{"compound": "Sr2YZn6", "space_group": "P6/mmm, No. 191", "method": "DFT (r2SCAN)", "electrons per atom (filled shells, Y 4d)": 2.5, "band centre from the Fermi level (filled shells, Y 4d) [eV]": -1.79, "electrons per atom (filled shells, Zn 3d)": 10, "band centre from the Fermi level (filled shells, Zn 3d) [eV]": -7.31}
{"compound": "Nb2PtAu", "space_group": "Cmmm, No. 65", "method": "DFT (r2SCAN)", "interband ε2 (3 eV)": 16, "interband ε2 (5 eV)": 9.9}
{"compound": "Ti4NbRh5", "space_group": "P4/mmm, No. 123", "method": "DFT (r2SCAN)", "mean Bader basin volume (Ti) [Å³]": 9.4, "mean Bader basin volume (Nb) [Å³]": 14.8, "mean Bader basin volume (Rh) [Å³]": 19.4}
{"compound": "MgFeRh4Zn2", "space_group": "P4/mmm, No. 123", "method": "DFT (r2SCAN)", "log moment slope with log volume": 0.64, "hydrostatic bulk modulus [GPa]": 179}